Calculated properties

[RPBE//rev-vdW-DF2] N2O adsorbed on Mo(110) precovered with 10.7 O per nm², 1.12 nm² cell (remark: the same calculation in rev-vdW-DF2 missed its lab check on clean surfaces; the layer rearranges into a higher form than its reference, and a lower one may exist; an adsorbed state may be short-lived; it may split as it lands; the layer has a lower arrangement that the search missed): adsorption energy (negative if bound) = -0.51 eV
[HSE06 on r²SCAN geometries] a-InZnO (In:Zn = 2:1), O atom (bonded to 3 In; 3.31 Å from the defect) at interstitial H (charge +1; as a hydroxyl; nearest metals In at 2.6 Å, In at 2.7 Å, In at 2.7 Å, Zn at 2.8 Å and In at 2.9 Å) (remark: such values missed their lab check; a learned potential made the glass; includes a lasting rearrangement of the glass): quadrupole coupling C_Q of ¹⁷O = 6.36 MHz
[r²SCAN+rVV10] Ca adatom on free-standing O-doped 1H-WSe₂ monolayer (one upper-face Se replaced by O), activated state for permeation through the membrane: deformation energy of the sheet = 6.82 eV
[HSE06 on r²SCAN geometries] tin dioxide (SnO₂) [P4₂/mnm], rutile type, tensile loading in the [001] direction, transverse and shear stresses relaxed (remark: past the first instability in r2SCAN; on a coarse k-mesh that may miss the band edges): band gap (at r2SCAN's highest stress) = 1.81 eV
[PBEsol ΔSCF on r²SCAN+rVV10 geometries] clean (111) surface of platinum, Cl atom (in Cl3MoO; bonded to Mo, and to Pt of the surface; one of 2 alike) of the adsorbed product of the step MoOCl4 → MoOCl3* + Cl*, surface coverage 0.94 nm⁻² (remark: not checked against measurements; the program warned about the relaxation's electronic state; the product may have lower forms): core-level Cl 2p3/2 binding-energy shift (relative to Cl bonded to Mo in gaseous MoOCl4, after adding the adsorbate-free surface's work function) = -1.77 eV
[rev-vdW-DF2] SiO₂(101) (α-cristobalite, 4.9 single silanols/nm²), band of the O-H stretch of weakly hydrogen-bonded OH bonded to Si and Zr (one mode per cell) at the reacting site after the step Zr-O-H* + HfCl4 → Zr-O-HfCl3* + HCl (earlier: ZrCl4 binds at O-H and loses Cl as HCl, then H2O replaces the grafted group's Cl with OH, releasing HCl (three times)), slab model with a cell area of 1.6 nm² (remark: such values missed their lab check in r2SCAN+rVV10; the product may have lower forms): harmonic wavenumber = 3433 cm-1
[binary-encounter-Bethe (BEB) theory on Hartree-Fock orbitals with an ωB97M-V threshold] gaseous CrO2(OH)(OiPr), name: hydroxo(isopropoxo)dioxochromium (remark: not checked against measurements; its ionization threshold is unsure): total electron-impact ionization cross section at 12 eV = 0.105 Å², total electron-impact ionization cross section at 15 eV = 0.625 Å², total electron-impact ionization cross section at 20 eV = 3.33 Å², total electron-impact ionization cross section at 30 eV = 8.32 Å², total electron-impact ionization cross section at 50 eV = 13.3 Å², total electron-impact ionization cross section at 70 eV = 15.0 Å²
[CCSD(T)//ωB97X-D3(BJ)] protonolysis reaction SiHCl(OCH₃)₂(g) + CH₃OH(g) → SiH(OCH₃)₃(g) + HCl(g): reaction enthalpy at 298 K = -12.2 kJ/mol
[HSE06 on r²SCAN geometries] hydroxylated monoclinic HfO2(001), with 7.6 bridging OH per nm², then modified (OH replaced by Cl: 0.9 per nm²), recoil ejection of Cl from the surface, kick along the outward normal to the Cl atom, which has 2 Cl-Hf bonds to the surface and is outermost, 1.06 nm² cell at 0 K (remark: not checked against measurements): frozen-atom removal energy (to take neutral Cl far away with every atom frozen) = 5.23 eV
[binary-encounter-Bethe (BEB) theory on G0W0 levels//ωB97X-D3(BJ)] gaseous CF3OCH3, name: methyl trifluoromethyl ether (remark: this method missed its lab check): peak total electron-impact ionization cross section = 9.12 Å²
[DFT-PBEsol] clean (111) surface of rhodium, band of the up-and-down vibration of H bonded to three Rh (4 modes per cell) at the reacting site after the step SiH3* → SiH2* + H* (earlier: SiH4 dissociates at its bond to H), slab model with a cell area of 1.0 nm² (remark: such values missed their lab check in r2SCAN+rVV10; two H had left the Si atom beforehand, which the equation doesn't show; the product may have lower forms): harmonic wavenumber (intensity-weighted mean) = 1171 cm-1
[DFT-r2SCAN] alpha-alumina, C_O–Zr_Al pair, energetically preferred configuration in each charge state (remark: not checked against measurements): lowest principal value of the elastic dipole (positive if it expands the crystal) (charge +1, Fermi level at the valence band top) = 18.1 eV, middle principal value of the elastic dipole (positive if it expands the crystal) (charge +1, Fermi level at the valence band top) = 22.9 eV, highest principal value of the elastic dipole (positive if it expands the crystal) (charge +1, Fermi level at the valence band top) = 33.2 eV